First-principles data

As4HfNi2Pd2Zr2 (space group Pm, no. 6) | r²SCAN | elastic constant (C46): 0.8 GPa
Cl4Pa (space group I4_1/amd, no. 141) | r2SCAN+rVV10 | elastic constant (C11): 117 GPa | elastic constant (C12): 17.8 GPa | elastic constant (C13): 22.3 GPa | elastic constant (C33): 43.5 GPa | elastic constant (C44): 17.2 GPa | elastic constant (C66): 13.7 GPa
N2W (space group Fd-3m, no. 227) | r²SCAN | elastic constant (C11): 160 GPa | elastic constant (C12): 117 GPa | elastic constant (C44): 33.7 GPa
Co2IrNi8 (space group C2/m, no. 12) | r²SCAN | elastic constant (C11): 380 GPa | elastic constant (C12): 189 GPa | elastic constant (C13): 116 GPa | elastic constant (C22): 304 GPa | elastic constant (C23): 201 GPa | elastic constant (C33): 375 GPa
C4H8BF4LiO (space group P21/c) | r2SCAN+rVV10 | elastic constant (C44): 3.0 GPa | elastic constant (C55): 8.3 GPa | elastic constant (C66): 1.2 GPa | elastic constant (C15): -3.8 GPa | elastic constant (C25): 3.0 GPa | elastic constant (C35): 2.5 GPa
Ca2VO4Cl (space group Pbcm) | r²SCAN | elastic constant (C44): 37.9 GPa | elastic constant (C55): 23.3 GPa | elastic constant (C66): 35.7 GPa
C5H7N3O2 (space group P-1, no. 2) | r2SCAN+rVV10 | elastic constant (C45): 4.9 GPa | elastic constant (C46): 1.6 GPa | elastic constant (C56): 3.3 GPa
Cr2Ti3Sb(PO4)6 (space group P1) | r2SCAN+U | elastic constant (C45): -4.0 GPa | elastic constant (C46): -2.4 GPa | elastic constant (C56): -3.3 GPa
Cr5Fe (space group Cmmm, no. 65) | r²SCAN | elastic constant (C44): 114 GPa | elastic constant (C55): 100 GPa | elastic constant (C66): 130 GPa
AuCuS2Se2 (space group P2_1/m, no. 11) | r²SCAN | elastic constant (C46): 5.7 GPa
Ta4FeSi (space group P4/mcc) | r²SCAN | elastic constant (C11): 365 GPa | elastic constant (C12): 143 GPa | elastic constant (C13): 139 GPa | elastic constant (C33): 397 GPa | elastic constant (C44): 128 GPa | elastic constant (C66): 132 GPa
Y2NiRuAl (space group Imm2) | r²SCAN | elastic constant (C11): 162 GPa | elastic constant (C12): 90.3 GPa | elastic constant (C13): 86.1 GPa | elastic constant (C22): 148 GPa | elastic constant (C23): 62.5 GPa | elastic constant (C33): 154 GPa